DFT results

r²SCAN+SOC run on hexagonal TaAu2 (P63/mmc, No. 194) finished: mean atomic volume = 17.4 Å3/atom
r²SCAN+SOC run on tetragonal LaAu4In2 (I4/mmm, No. 139) finished: formation energy = -0.58 eV atom⁻¹
PBEsol+SOC run on rutile MoO2 (P42/mnm) finished: net magnetization = 0.64 μB per atom
TM run on orthorhombic SnPb2SiO8 (Immm, No. 71) finished: mean atomic volume = 12.1 Å3/atom
SevenNet-0 (machine-learned potential) run on rhombohedral TiV5C3 (R3, No. 146) (remark: doubtful: the cell is unstable against strain in DFT) finished: VRH shear modulus G = 66.30 GPa, isotropic Young's modulus in the Voigt–Reuss–Hill (VRH) scheme = 175.6 GPa, single-crystal elastic constant C11 = 261.6 GPa, single-crystal elastic constant C12 = 93.46 GPa, single-crystal elastic constant C13 = 125.0 GPa, single-crystal elastic constant C33 = 295.0 GPa
HSE06 run on monoclinic LuInTa2O8 (Cm, No. 8) finished: theoretical minimum direct band gap = 6.041 eV
HISS run on orthorhombic LaIBr2 (Cmc21, No. 36), uniaxial strain ∥ [100]: +2% finished: theoretical band gap = 4.04 eV
LDA run on rhombohedral Bi2Te3 (R-3m), -3.6% uniaxial strain along [1-100], other dimensions held finished: theoretical band gap = 0.31 eV; vs experimental value: unstrained Bi2Te3 (R-3m): band gap 0.15 eV (0 K)
LDA run on triclinic Cu2HgBr2ClI (P1, No. 1) (remark: doubtful: it includes the strain energy of another functional's geometry) finished: mixing enthalpy with respect to P1 Cu2HgBr3I and P1 Cu2HgCl3I = 0.286 meV per atom
PET-OMAD-S (machine-learned potential) run on Zr4GaSiC2 (P-6m2) finished: formation energy = -0.83 eV atom⁻¹
r²SCAN run on cubic LiAgS (F-43m, No. 216) (remark: without LO-TO splitting) finished: highest phonon wavenumber at q = 0 (without LO–TO splitting) = 247 cm⁻¹
HSE12 run on tetragonal Rb2MgI2Cl2 (I4/mmm, No. 139) finished: theoretical band gap = 4.70 eV
r²SCAN run on LiLaS2 (I41/amd) finished: directional harmonic mean hole mass ⟨1/m_h*⟩⁻¹ = 1.004 m₀
rVV10 run on monoclinic V3S2Se3Te (Cm, No. 8) finished: net magnetization = 0.28 μB per atom
r²SCAN run on tetragonal Rb2WOCl5 (I4mm, No. 107), uniaxial strain ∥ [001]: -0.75% finished: mean atomic volume = 27.0 Å3/atom
PBEsol run on tetragonal SrMgCu (P4/nmm, No. 129) finished: theoretical band gap = 0.00 eV
PET-OMat-S (machine-learned potential) run on orthorhombic MgZn4S3Te2 (Imm2, No. 44), [100] axis strained by +2%, remaining dimensions unchanged finished: strain energy = 2.769 meV per atom, σ (uniaxial, tension positive) = 1.776 GPa
PBEsol+DMFT run on hexagonal YTi2Al6 (P6/mmm, No. 191) finished: highest long-lived on-site d-electron moment in the paramagnetic (PM) phase = 0.206 Bohr magnetons, maximum short-time (τ = 0) d-shell moment = 1.686 Bohr magnetons, mass enhancement m*/m = 1.178
HSE12s+SOC run on SrNi3ZnAl (P2/m) finished: mean atomic volume = 15.9 Å3/atom
r²SCAN run on Zr2Ir (I4/mcm) finished: theoretical band gap = 0.00 eV; vs experimental value: band gap 0 eV (a metal, no gap)
HSE06 run on PbZrO3 (R-3c) (remark: doubtful: two programs disagree under PBEsol) finished: mean NN distance = 2.189 Å, lattice constant c = 14.25 Å
PBEsol run on monoclinic Cs2CaCd2S4 (C2/m, No. 12), [100] axis strained by +2.4%, remaining dimensions unchanged finished: lowest Γ-point phonon frequency excluding acoustic modes (imaginary reported as negative) = 39.36 cm⁻¹, one-third of the trace of the high-frequency dielectric tensor = 4.753, polarization-averaged long-wavelength refractive index = 2.180
r²SCAN run on tetragonal Cs4TlICl4 (I4/m, No. 87) finished: density ρ = 3.824 g/cm3, mean NN distance = 3.412 Å, cell parameter a = 11.18 Å, lattice constant c = 6.977 Å, mean Cl NN distance = 3.402 Å, mean I NN distance = 3.488 Å
HSE06 run on BaGe3Si (I4mm) (remark: doubtful: it includes the strain energy of another functional's geometry) finished: formation energy = -0.14 eV atom⁻¹